Simulation summary

Ag(100) (Fm-3m) on an AgGaS₂(101) (I-42d) substrate was studied in r²SCAN+rVV10 (remark: this method failed a lab check: work of separation), where its interfacial work of separation equals 1.23 J/m^2.
Mn₂Au(001) (I4/mmm) on a BaBr₂(100) (Pnma) substrate, lattice match 2 was studied in r²SCAN+rVV10 (remark: this method failed a lab check: work of separation), where its interfacial work of separation equals 0.583 J/m^2.
Mg₂Si(110) (Fm-3m) on a ZnTe(110) (F-43m) substrate was studied in r²SCAN+rVV10, where its interfacial work of separation equals 1.31 J/m^2, its d_min (film–substrate) equals 2.42 Å and its interface dipole potential step ΔV equals -0.435 eV.
Within r²SCAN+rVV10 with HSE06 band edges, Fd-3m LaMg2(100) on I-42m Cu2WS4(001) (remark: this method failed a lab check: a barrier's change between two metals on one substrate) is found to have a barrier height ΦBn of 0.491 eV and a barrier height ΦBp of 1.81 eV.
Within r²SCAN+rVV10 with HSE06 band edges, a bilayer with MgAl₂S₄ on top of MoTeS (remark: this method failed a lab check: barrier for holes) is found to have a hole barrier from MoTeS into MgAl₂S₄ of -0.266 eV.
Within r²SCAN+rVV10, ZrO₂(110) (Fm-3m) on a GdAlO₃(100) (Pnma) substrate is found to have an interfacial work of separation of 2.32 J/m^2, a d_min (film–substrate) of 2.10 Å and an interface dipole potential step ΔV of -0.000808 eV.
Within r²SCAN+rVV10 with HSE06 band edges, a film of MgGeP₂(001) (I-42d) on V₂Se₉(110) (C2/c) is found to have a hole barrier from MgGeP₂ into V₂Se₉ of -0.346 eV and an electron barrier from V₂Se₉ into MgGeP₂ of 0.206 eV.
Within r²SCAN+rVV10, Rh(100) (Fm-3m) on a SnO(001) (P4/nmm) substrate is found to have a d_min (film–substrate) of 2.79 Å and an interface dipole potential step ΔV of 0.850 eV.